1. wurtzite AlN in P63mc, Mo on Al's site, charge 0, spin 1/2, about Cs symmetry, nucleus: N with 3 Al at 1.87 Å and 1 Mo at 2.22 Å, 2.22 Å from the atom with the most spin: PBEsol on HSE06 geometries (remark: the ground state is unsure) isotropic ¹⁴N hyperfine coupling a -2.27 MHz, axial ¹⁴N hyperfine coupling b (A∥ = a + 2b) 1.33 MHz, quadrupole coupling eQVzz/h of ¹⁴N 0.98 MHz, net spin on the atom (in its Voronoi cell) 0.028 electrons